Crystal; Space group; System; Theory; Vacuum work function [eV]
Li2AgBi; Pnma; (301) slab; r2SCAN+D4; 3.25